{"compound": "elementary step cyclo[CCCHCHCH]_ads → CHCHCCCH_ads at the Co/Si-terminated CoSi₂(110) surface", "method": "RPBE//rev-vdW-DF2", "remark": "the surface itself rearranges; the barrier may be far too high, as the path may not begin at the reactant's lowest pose", "activation barrier from the adsorbed reactant [eV]": 2.04}
{"compound": "the reaction CH2CHCHC* → CHCHCHC* + H* on Mo/Si-terminated tetragonal MoSi2(110)", "method": "optB88-vdW//rev-vdW-DF2", "remark": "the same calculation in rev-vdW-DF2 missed its lab check", "activation barrier from the adsorbed reactant [eV]": 0.77}
{"compound": "cleavage of AlH₂I* into AlH₂* + I* on a D0₂₃ ZrAl₃(110) slab terminated by Al", "method": "rev-vdW-DF2", "remark": "this method missed its lab check", "activation barrier from the adsorbed reactant [eV]": 0.14, "energy of the transition state relative to the gas-phase reactant [eV]": -2.18}
{"compound": "the reaction Mo(NH3)(PF3)2* → Mo(PF3)2* + NH3* on Mo/N-terminated β-Mo2N(001)", "method": "rev-vdW-DF2", "remark": "this method missed its lab check", "activation barrier from the adsorbed reactant [eV]": 0.73}
{"compound": "MoOCl₄(a) → MoOCl₃(a) + Cl(a) on the Mo(321) surface with a preadsorbed chlorine density of 7.2 atoms/nm²", "system": "surface cell area 1.11 nm²", "method": "optB88-vdW//rev-vdW-DF2", "remark": "the same calculation in rev-vdW-DF2 missed its lab check on clean surfaces' barriers; an adsorbed state may be short-lived; it may split as it lands; the saddle has no imaginary mode on a rigid slab; the layer rearranges into a higher form than its reference, and a lower one may exist", "activation barrier from the adsorbed reactant [eV]": 0.14}
{"compound": "reaction Ti(N(CH3)2)3(Cp)* → Ti(cyclo[CCHCHCHCH])(N(CH3)2)3* + H* on Si-terminated C54-TiSi2(111) precovered with 7.7 CH3 per nm²", "system": "surface cell area 1.82 nm²", "method": "RPBE//rev-vdW-DF2", "remark": "the surface itself rearranges; an adsorbed state may be short-lived; the barrier may be too high, as the path starts above the reactants' lowest state; the layer rearranges into a higher form than its reference, and a lower one may exist; the reactant is unbound in this method, so this means little", "activation barrier from the adsorbed reactant [eV]": 5.27}
{"compound": "decomposition of chemisorbed or physisorbed Hf(NH₂)F₄ to surface-bound Hf(NH)F₄ and H on Hf/N-terminated HfN(100)", "method": "r²SCAN+rVV10//rev-vdW-DF2", "remark": "the same calculation in rev-vdW-DF2 missed its lab check", "activation barrier from the adsorbed reactant [eV]": 1.28}
{"compound": "the reaction CH2OH* → CH2* + OH* on Al-terminated Ni2Al3(10-11)", "method": "RPBE//rev-vdW-DF2", "activation barrier from the adsorbed reactant [eV]": 0.57}
{"compound": "dissociation of adsorbed CHCHCHCHCC into adsorbed CCHCHCHCC and H on Rh(100)", "method": "rev-vdW-DF2", "remark": "this method missed its lab check", "activation barrier from the adsorbed reactant [eV]": 0.63}
{"compound": "reaction AlH2(acac)* → AlH2* + acac* on Al/Cu-terminated θ-CuAl2(101)", "system": "acac: acetylacetonate", "method": "rev-vdW-DF2", "remark": "this method missed its lab check; DFT didn't follow the whole path", "activation barrier from the adsorbed reactant [eV]": 1.02, "energy of the transition state relative to the gas-phase reactant [eV]": -0.53}
{"compound": "CH₂NH₂(ads) → CH₂NH(ads) + H(ads) on NiSi(010) (Ni/Si termination, b < a < c)", "method": "optB88-vdW//rev-vdW-DF2", "remark": "the same calculation in rev-vdW-DF2 missed its lab check", "activation barrier from the adsorbed reactant [eV]": 0.92}
{"compound": "H loss from adsorbed NH₃ to give NH₂* and H* on Ir(111) after preadsorption of 1.9 C5H5 per nm²", "system": "surface cell area 1.61 nm²", "method": "RPBE//rev-vdW-DF2", "remark": "the layer has a lower arrangement that the search missed", "activation barrier from the adsorbed reactant [eV]": 1.20}